Computed values

crystal; symmetry; case; functional; remark; result
RbLiZnO2 (rubidium lithium zinc oxide); P3m1, #156; in the unit cell of KLiZnO2; HSE06+BSE; -; refractive index n at 589 nm with electron-hole interaction 1.984
InVO2; R-3m; +3% shear strain between [0001] and [1-100]; PET-OMat-S (machine-learned potential); without LO-TO splitting; maximum zone-center phonon frequency (no LO-TO splitting) 523 cm-1